{"formula": "CoBi2O6", "sg": "P321", "xc": "r²SCAN", "remark": "the magnetic order is undecided", "net moment [μB/atom]": 0.02}
{"formula": "Li2CuSn", "sg": "Fm-3m", "xc": "r²SCAN", "net moment [μB/atom]": 0.00}
{"formula": "LaSeS", "sg": "P2_1/c", "xc": "r2SCAN+rVV10", "net moment [μB/atom]": 0.00}
{"formula": "VMnNaO4", "sg": "Pnma", "xc": "r2SCAN+U", "net moment [μB/atom]": 0.00}
{"formula": "delta-NiIn", "sg": "Pm-3m", "xc": "r²SCAN", "net moment [μB/atom]": 0.00}
{"formula": "Rh4Mo3", "sg": "P2_1/m", "xc": "r²SCAN", "net moment [μB/atom]": 0.00}
{"formula": "Sc4O5", "sg": "I4/m", "xc": "r²SCAN", "net moment [μB/atom]": 0.00}
{"formula": "BiLiSiO4", "sg": "Pna2_1", "xc": "r²SCAN", "net moment [μB/atom]": 0.00}